First-principles data

rVV10+SOC run on Li6UO6 (hexalithium uranate) (R-3m), (10-11) face, 5.2 Å film finished: ionization potential (IP) = 4.56 eV
DFT-r2SCAN run on PbCdAsP(0 1 0) surface (Cc), 8.6 Å film finished: ionization potential (IP) = 5.16 eV
MS2 run on PbLi2Na2Sb2(0001) surface (R-3m), 8.4 Å film finished: ionization potential (IP) = 2.63 eV
DFT-r2SCAN run on CrCuBaTe3(0 1 0) surface (P21/m), 4.2 Å film finished: ionization potential (IP) = 4.71 eV
DFT (LDA) run on Zn2MgS2Te(1 0 0) surface (Imm2), 6.0 Å film finished: ionization potential (IP) = 5.40 eV
mBEEF run on RbVO3 (rubidium metavanadate) (Pbcm), (0 1 0) face, 22.6 Å film finished: ionization potential (IP) = 6.63 eV
DFT-HSE06 run on ZnHg2Te3(0 1 0) surface (Cc), 6.8 Å film finished: ionization potential (IP) = 5.42 eV
DFT-r2SCAN run on GeSc2Te4 (I-4m2), (100) surface, 5.8 Å film finished: ionization potential (IP) = 5.08 eV
N12-SX run on Mo2SSeTe2, point defect V_Se^× in a sheet, 36-atom cell (remark: doubtful) finished: ionization potential (IP) = 5.32 eV
PBEsol+D3(BJ) run on GaIn7Se5S3 (Pm), ultrathin sheet, 1 layer (remark: doubtful) finished: ionization potential (IP) = 5.88 eV
HISS+SOC run on BaCuBSe3 (C2/m), (001) surface, 21.2 Å film finished: ionization potential (IP) = 5.22 eV
DFT-PBEsol run on SiSn(0 0 1) surface (I213), 7.1 Å film, hydrogen-capped finished: ionization potential (IP) = 4.01 eV
DFT-r2SCAN run on BaCaSn, (001) film, about 10 Å thick finished: ionization potential (IP) = 2.42 eV
r2SCAN+D4 run on Bi2Sb2S3Te3 (P2/m), ultrathin sheet, 2 layers finished: ionization potential (IP) = 5.17 eV
DFT-PBEsol run on Al2GaSb3(0 1 0) surface (Cc), 13.0 Å film finished: ionization potential (IP) = 4.74 eV
HSE06@PBE run on pyrite-type magnesium ditelluride(1 1 0) surface, 9.9 Å film finished: ionization potential (IP) = 5.39 eV